First-principles data

- CsCuCdTe2 (space group Cmme): DFT-PBEsol S-wave velocity of the polycrystalline material 1.156 km s⁻¹, elastic-constant Debye temperature TD 119.2 K
- Heusler NbRu₂Al, under biaxial strain of +1.5% in the (001) plane, other dimensions fixed: DFT-HSE06 (remark: without LO-TO splitting) highest phonon wavenumber at q = 0 (without LO–TO splitting) 302 cm-1
- AlIn3P2AsSb (space group P1), -1% uniaxial strain along [010]: DFT-PBEsol calculated smallest direct gap 0.477 eV
- La₂AsTe (space group P4/mmm): DFT-PBEsol elastic-constant Debye temperature TD 248.4 K
- ordered ScTe₀.₅S₀.₅ (space group P6₃/mmc), (0001) in-plane biaxial strain of -3.6%: MACE-MPA-0 (machine-learned potential) average volume per atom 20 Å³/atom
- RuCd2 (space group P4/mmm), on the lattice of RuIn2: rSCAN calculated E_gap 0.0 eV
- Mg4PAsI2 (space group P2/m): DFT-HSE06 enthalpy of formation -0.9 eV atom⁻¹
- NaGaGeSe3S (space group P1): DFT-PBEsol average volume per atom 26 Å³/atom